| Compound | Symmetry | Case | Theory | Remark | Isotropic ⁵¹V hyperfine coupling a [MHz] | Axial ⁵¹V hyperfine coupling b (A∥ = a + 2b) [MHz] |
|---|---|---|---|---|---|---|
| 4H-SiC | P63mc | vanadium (V, which isn't a vacancy) on Si's site, 4H polytype, charge -1, spin 1, on the quasi-cubic site of Si, about C3v symmetry, nucleus: V with 4 C at 2.02 to 2.06 Å, part of the defect and with the most spin | hybrid DFT (HSE06) | transition-metal guests' couplings missed their lab check; the orbital term is left out, and may be large | -70.4 | 6.64 |
| cubic Y2O3 | Ia-3 | vanadium (V, which isn't a vacancy) on Y's site, charge -1, spin 3/2, on the Y site with 6 O at a mean 2.28 Å, about S6 symmetry, nucleus: V with 6 O at 2.27 Å, part of the defect and with the most spin | DD-PBE0 on HSE06 geometries | transition-metal guests' couplings missed their lab check; the orbital term is left out, and may be large | -131 | 6.55 |